DFT results

formula & space group & method & elastic shear modulus [GPa] & E-modulus [GPa] \\
\hline
orthorhombic Li5BiMgSn5O16 & C2221, no. 20 & DFT-r2SCAN & 60 & 148 \\